Simulation summary

At the r²SCAN level, Y2Rh12Si7 (yttrium rhodium silicide) (No. 147) shows a shortest Rh–Si bond length of 2.36 Å and a shortest Y–Si bond length of 3.07 Å. At the r2SCAN+rVV10 level, indium monosulfide (No. 160) shows a shortest In–S bond length of 2.61 Å. At the r²SCAN level, brown phase BaNd2CuO5 shows a shortest Cu–O bond length of 1.93 Å, a shortest Nd–O bond length of 2.34 Å and a shortest Ba–O bond length of 2.91 Å. According to r²SCAN, Ca2InN (Cmcm) has a shortest Ca–N bond length of 2.35 Å and a closest In–In contact distance of 2.93 Å. At the r2SCAN+rVV10 level, EuGa2Se4 (europium gallium selenide) (No. 66) shows a shortest Ga–Se bond length of 2.40 Å and a shortest Eu–Se bond length of 3.18 Å. At the r2SCAN+U level, VO2 (C2/c) shows a shortest V–O bond length of 1.66 Å. According to r²SCAN, τ-manganese aluminum (No. 123) has a shortest Mn–Al bond length of 2.66 Å. According to r²SCAN, Ag2Mg2F7 (silver magnesium fluoride) (No. 227) has a shortest Mg–F bond length of 1.97 Å and a shortest Ag–F bond length of 2.22 Å. At the r2SCAN+rVV10 level, scandium(III) telluride (No. 12) shows a shortest Sc–Te bond length of 2.90 Å. At the r²SCAN level, AgPN2 (No. 122) shows a shortest P–N bond length of 1.64 Å and a shortest Ag–N bond length of 2.40 Å. At the r²SCAN level, CuGeIrS4 (Imma) shows a shortest Cu–S bond length of 2.30 Å, a shortest Ir–S bond length of 2.36 Å and a shortest Ge–S bond length of 2.38 Å. According to r²SCAN, Ca3MoO6 (calcium molybdenum oxide) (No. 14) has a shortest Mo–O bond length of 1.91 Å and a shortest Ca–O bond length of 2.27 Å.